Simulation summary

Formula & Space group & Case & Theory & Remark & Result \\
\hline
β-Ga2O3 & C2/m & Li on Ga's site next to interstitial H, charge 0, spin 1/2, on the Ga site with 4 O at a mean 1.84 Å, about C1 symmetry, nucleus: O with 2 Ga at 1.89 to 2.00 Å and 1 Li at 1.90 Å, with the most spin & r2SCAN on HSE06 geometries & in a test radical the isotropic part was over 25% off the all-electron value & ¹⁷O hyperfine coupling (Axx + Ayy + Azz)/3 -101 MHz; ¹⁷O anisotropic hfi parameter (A∥ − a)/2 -115 MHz \\
zinc monoxide & - & N(O)-Cu(Zn) associate, charge +3, spin 1/2, about Cs symmetry, nucleus: O with 1 N at 1.25 Å, 1.25 Å from the atom with the most spin & DD-PBE0 on HSE06 geometries & may be spin-contaminated & ¹⁷O hyperfine coupling (Axx + Ayy + Azz)/3 -41.8 MHz; ¹⁷O anisotropic hfi parameter (A∥ − a)/2 42.9 MHz; nuclear quadrupole coupling constant of ¹⁷O -7.44 MHz; net spin within the atom's Voronoi cell 0.449 electrons \\
α-aluminium oxide & #167 & Mg(Al)-C(Al) associate, charge +1, spin 1/2, about C1 symmetry, nucleus: O with 3 Al at 1.77 to 1.87 Å, 2.61 Å from the atom with the most spin & r2SCAN on HSE06 geometries & in a test radical the isotropic part was over 25% off the all-electron value & ¹⁷O hyperfine coupling (Axx + Ayy + Azz)/3 -10.2 MHz; ¹⁷O anisotropic hfi parameter (A∥ − a)/2 -7.81 MHz \\
monoclinic HfO2 & P21/c & Sr on Hf's site, charge -1, spin 1/2, about C1 symmetry, nucleus: O with 2 Hf at 2.02 to 2.09 Å, 1 O at 2.09 Å and 1 Sr at 2.38 Å, with the most spin & hybrid DFT (HSE06) & this charge is never the stable one & ¹⁷O hyperfine coupling (Axx + Ayy + Azz)/3 -53.6 MHz; ¹⁷O anisotropic hfi parameter (A∥ − a)/2 -91.4 MHz; nuclear quadrupole coupling constant of ¹⁷O -9.25 MHz; electric field gradient asymmetry parameter 0.29; net spin within the atom's Voronoi cell 0.561 electrons; spin-up minus spin-down s occupation in the atom's PAW sphere 0.010 electrons \\
cubic yttrium(III) oxide & #206 & Zr(Y), charge 0, spin 1/2, on the Y site with 6 O at a mean 2.28 Å, about C3 symmetry, nucleus: O with 1 Zr at 2.25 Å and 3 Y at 2.29 to 2.33 Å, 2.25 Å from the atom with the most spin, mean of 3 alike & hybrid DFT (HSE06) & - & ¹⁷O hyperfine coupling (Axx + Ayy + Azz)/3 -2.83 MHz; ¹⁷O anisotropic hfi parameter (A∥ − a)/2 -1.43 MHz; nuclear quadrupole coupling constant of ¹⁷O -1.06 MHz; electric field gradient asymmetry parameter 0.57; net spin within the atom's Voronoi cell 0.016 electrons; integrated p spin density inside the atomic PAW sphere 0.004 electrons \\
A-type lanthanum(III) oxide & - & Sb(La), charge +1, spin 1/2, about C3v symmetry, nucleus: O with 1 Sb at 1.99 Å and 3 La at 2.44 to 2.45 Å, 1.99 Å from the atom with the most spin & r2SCAN on HSE06 geometries & this charge is never the stable one; in a test radical the isotropic part was over 25% off the all-electron value & ¹⁷O hyperfine coupling (Axx + Ayy + Azz)/3 4.99 MHz; ¹⁷O anisotropic hfi parameter (A∥ − a)/2 0.14 MHz \\
monoclinic ZrO2 & P21/c & Mn on Zr's site, charge 0, spin 3/2, about C1 symmetry, nucleus: O with 1 Mn at 2.03 Å and 3 Zr at 2.18 to 2.29 Å, 2.03 Å from the atom with the most spin & DD-PBE0 on HSE06 geometries & - & ¹⁷O hyperfine coupling (Axx + Ayy + Azz)/3 0.93 MHz; ¹⁷O anisotropic hfi parameter (A∥ − a)/2 1.97 MHz; nuclear quadrupole coupling constant of ¹⁷O -3.53 MHz; net spin within the atom's Voronoi cell -0.018 electrons \\
α-quartz germanium oxide & #152 & Y(Ge)-N(O) associate, charge 0, spin 1, about C1 symmetry, nucleus: O with 2 Ge at 1.75 Å, 3.17 Å from the atom with the most spin & PBEsol on HSE06 geometries & - & ¹⁷O hyperfine coupling (Axx + Ayy + Azz)/3 -3.43 MHz; ¹⁷O anisotropic hfi parameter (A∥ − a)/2 -1.09 MHz; nuclear quadrupole coupling constant of ¹⁷O -7.23 MHz; net spin within the atom's Voronoi cell 0.014 electrons \\
low quartz (silicon(IV) oxide) & - & Zr(Si)-Zr(Si) associate, charge -1, spin 1/2, about C1 symmetry, nucleus: O with 1 Si at 1.58 Å and 1 Zr at 1.97 Å, 3.69 Å from the atom with the most spin & hybrid DFT (HSE06) & a lower, rearranged state exists & ¹⁷O hyperfine coupling (Axx + Ayy + Azz)/3 -19.4 MHz; ¹⁷O anisotropic hfi parameter (A∥ − a)/2 -3.35 MHz; nuclear quadrupole coupling constant of ¹⁷O -2.98 MHz; electric field gradient asymmetry parameter 0.27; net spin within the atom's Voronoi cell 0.064 electrons; spin-up minus spin-down s occupation in the atom's PAW sphere 0.002 electrons \\
Si2N2O & Cmc21 & Al on Si's site next to F on O's site, charge -1, spin 1/2, about C1 symmetry, nucleus: O with 2 Si at 1.62 to 1.63 Å, 3.9 Å from the atom with the most spin & DD-PBE0 on HSE06 geometries & this charge is never the stable one & ¹⁷O hyperfine coupling (Axx + Ayy + Azz)/3 -8.58 MHz; ¹⁷O anisotropic hfi parameter (A∥ − a)/2 -0.61 MHz; nuclear quadrupole coupling constant of ¹⁷O -5.41 MHz; net spin within the atom's Voronoi cell 0.005 electrons \\
rutile titanium(IV) oxide & - & Tc(Ti), charge 0, spin 3/2, about D2h symmetry, nucleus: O with 2 Ti at 1.95 Å and 1 Tc at 2.00 Å, 2.0 Å from the atom with the most spin, mean of 2 alike & r2SCAN on HSE06 geometries & in a test radical the isotropic part was over 25% off the all-electron value & ¹⁷O hyperfine coupling (Axx + Ayy + Azz)/3 -0.78 MHz; ¹⁷O anisotropic hfi parameter (A∥ − a)/2 1.35 MHz \\
hafnium(IV) silicate & #141 & Si(Hf)-B(Si) associate, charge 0, spin 1/2, about C1 symmetry, nucleus: O with 2 Si at 1.67 to 1.86 Å and 1 Hf at 2.24 Å, 2.48 Å from the atom with the most spin & PBEsol on HSE06 geometries & a lower, rearranged state exists & ¹⁷O hyperfine coupling (Axx + Ayy + Azz)/3 -11.0 MHz; ¹⁷O anisotropic hfi parameter (A∥ − a)/2 -7.98 MHz; nuclear quadrupole coupling constant of ¹⁷O 4.00 MHz; net spin within the atom's Voronoi cell 0.047 electrons \\
ordered Hf0.5Zr0.5O2 & #7 & v(O)-Y(Zr) associate, polar orthorhombic phase, Hf and Zr in alternate (001) planes, charge 0, spin 1/2, on the O site with 1 Hf and 2 Zr at a mean 2.11 Å, about C1 symmetry, nucleus: O with 2 Hf at 2.08 to 2.16 Å, 1 Zr at 2.13 Å and 1 Y at 3.00 Å, 4.78 Å from the atom with the most spin & hybrid DFT (HSE06) & - & ¹⁷O hyperfine coupling (Axx + Ayy + Azz)/3 -8.25 MHz; ¹⁷O anisotropic hfi parameter (A∥ − a)/2 -3.40 MHz; nuclear quadrupole coupling constant of ¹⁷O 1.29 MHz; electric field gradient asymmetry parameter 0.88; net spin within the atom's Voronoi cell 0.042 electrons; spin-up minus spin-down s occupation in the atom's PAW sphere 0.001 electrons \\
magnesium monoxide & - & Ti(Mg)-B(Mg) associate, charge +1, spin 1, about C1 symmetry, nucleus: O with 4 Mg at 2.01 to 2.08 Å and 1 Ti at 2.08 Å, 2.08 Å from the atom with the most spin & PBEsol on HSE06 geometries & - & ¹⁷O hyperfine coupling (Axx + Ayy + Azz)/3 0.76 MHz; ¹⁷O anisotropic hfi parameter (A∥ − a)/2 -1.59 MHz; nuclear quadrupole coupling constant of ¹⁷O 1.60 MHz; net spin within the atom's Voronoi cell 0.024 electrons \\
InGaZnO4 & P2/m & N on O's site next to a vacancy of In, Ga and Zn ordered in rows, charge -1, spin 1/2, on the In site with 6 O at a mean 2.19 Å and the O site with 1 Ga and 3 In at a mean 2.15 Å, about C1 symmetry, nucleus: O with 2 Ga at 1.88 to 1.95 Å and 2 Zn at 2.00 to 2.25 Å, 2.72 Å from the atom with the most spin & PBEsol on HSE06 geometries & this charge is never the stable one & ¹⁷O hyperfine coupling (Axx + Ayy + Azz)/3 -16.4 MHz; ¹⁷O anisotropic hfi parameter (A∥ − a)/2 -5.35 MHz; nuclear quadrupole coupling constant of ¹⁷O 4.24 MHz; net spin within the atom's Voronoi cell 0.032 electrons \\
zircon-type ZrSiO4 & - & v(Zr)-F(O) associate, charge 0, spin 1/2, about C1 symmetry, nucleus: O with 1 Si at 1.63 Å and 2 Zr at 2.13 to 2.29 Å, 2.84 Å from the atom with the most spin & r2SCAN on HSE06 geometries & this charge is never the stable one; in a test radical the isotropic part was over 25% off the all-electron value & ¹⁷O hyperfine coupling (Axx + Ayy + Azz)/3 -5.15 MHz; ¹⁷O anisotropic hfi parameter (A∥ − a)/2 -5.01 MHz \\
tetragonal rutile tin(IV) oxide & - & v(Sn)-Nb(Sn) associate, charge -2, spin 1/2, about C1 symmetry, nucleus: O with 2 Sn at 2.06 to 2.10 Å, with the most spin & PBEsol on HSE06 geometries & - & ¹⁷O hyperfine coupling (Axx + Ayy + Azz)/3 -23.3 MHz; ¹⁷O anisotropic hfi parameter (A∥ − a)/2 -95.7 MHz; nuclear quadrupole coupling constant of ¹⁷O -8.46 MHz; net spin within the atom's Voronoi cell 0.663 electrons \\